Calculated properties

According to r2SCAN meta-GGA, ScCuBaTe$_{3}$ [Cmcm] has a Frohlich coupling (hole) of 0.79 and a Frohlich coupling (electron) of 1.0.
According to r2SCAN and r2SCAN+rVV10, CdSbP [C2] (remark: signs depend on the cell's orientation) has a Pockels coefficient (r12) of 0.63 pm/V and a Pockels coefficient (r43) of -0.11 pm/V.
According to r2SCAN meta-GGA, PtMgBi$_{2}$O$_{6}$ [P2$_{1}$/c] (at 300 K) has a median free path (heat carriers) of 45 nm, a median speed (heat carriers) of 2.3 km/s and a median lifetime (heat carriers) of 19 ps.
At the HSE06 with spin–orbit coupling level, p-type carriers in LuHCl [R-3m] shows a highest power factor over relaxation time (300 K) of 0.29 ×10¹⁰ W/(m K² s), a highest power factor over relaxation time (600 K) of 0.82 ×10¹⁰ W/(m K² s) and a highest power factor over relaxation time (900 K) of 1.4 ×10¹⁰ W/(m K² s).
According to r2SCAN meta-GGA, Sn4(C2O4)(PO4)2 [P21/c] has a highest polar longitudinal frequency of 1660 cm-1.
At the r2SCAN with spin–orbit coupling level, p-type carriers in AlCu$_{2}$BiSe$_{4}$ [I-42m] (remark: The undoped crystal's own electrons and holes change the coefficient by 10 μV/K or more up to 10¹⁹ per cm³ at 300 K, up to 10²⁰ at 600 K and up to 10²⁰ at 900 K, and the second set's often at heavier doping and lower temperature too. Those values hang on the gap, and on giving electrons and holes the same relaxation time. r2SCAN usually makes a gap too narrow. HSE06 gives these bands a gap of 0.38 eV) shows a Seebeck coefficient at 300 K (doping 1e+18 per cm³) of 148 μV/K, a Seebeck coefficient at 300 K (doping 1e+19 per cm³) of 313 μV/K, a Seebeck coefficient at 300 K (doping 1e+20 per cm³) of 201 μV/K and a Seebeck coefficient at 300 K (doping 1e+21 per cm³) of 63 μV/K.
According to r2SCAN meta-GGA, IrSiS [P2$_{1}$] (remark: signs depend on the cell's orientation) has a Pockels coefficient (r22) of -2.91 pm/V, a Pockels coefficient (r61) of -0.47 pm/V, a Pockels coefficient (r12) of -0.27 pm/V, a Pockels coefficient (r43) of -0.12 pm/V, a Pockels coefficient (r63) of -0.12 pm/V and a Pockels coefficient (r32) of 0.10 pm/V.
According to r2SCAN+U, MoTiF$_{6}$ [C2/m] (remark: has imaginary modes; without LO-TO splitting) has a highest zone-center phonon of 652 cm-1.